ωB97M-V//r2SCAN+rVV10 predicts that the reaction Mg(C5H5)2(g) + H* → MgC5H5* + C5H6(g) (exchange with a surface group; the molecule's C atom bonds to the surface group's H atom, and the rest of the molecule stays on the surface) at a surface N atom on H/AlN(000-1) (θ_H = 0.75 ML, cell area 1.00 nm²) (remark: not checked against measurements; crowded by its periodic images; includes a rearrangement after desorption) has an overall barrier (largest rise from any state to a later one, desorption included) of 1.64 eV.
ωB97M-V/SMD//B3LYP-D4 with 12 explicit outer waters and a learned potential's vibrations predicts that the aqueous conversion of [Zr(C5H7O2)(OH)(H2O)4]²⁺ (capped octahedral, singlet, ligand bound by 2 carbonyl O) to [Zr(C5H7O2)(OH)(H2O)5]²⁺ (dodecahedral, singlet, ligand bound by 2 carbonyl O) (balanced by liquid water; ligand, in any protonation state: acetylacetonate) (remark: not checked against measurements; unsure by about 10 kJ/mol) has a standard Gibbs energy change at 25 °C of 12.0 kJ/mol.